Calculated properties

r2SCAN+rVV10 predicts that KPaTe2 (R-3m) has an average volume per atom of 35 Å^3/atom.
DFT-r2SCAN gives CoNi2Zn8 (Immm) an average volume per atom of 13 Å^3/atom.
DFT-r2SCAN gives Ga6ZnRh5 (Immm, no. 71) an average volume per atom of 14 Å^3/atom.
DFT-r2SCAN gives Hf4Ir7Si6 (Im-3m) an average volume per atom of 15 Å^3/atom.
DFT-r2SCAN predicts that Zn4CuMn (P4/mmm, no. 123) has an average volume per atom of 14 Å^3/atom.
DFT-r2SCAN gives Sr8PdPtAu2 (P2/m) an average volume per atom of 40 Å^3/atom.
r2SCAN+rVV10 gives RbSbCl6 (C2/c, no. 15) an average volume per atom of 27 Å^3/atom.
DFT-r2SCAN gives Nb2Ta2TiB6 (Cmmm, no. 65) an average volume per atom of 11 Å^3/atom.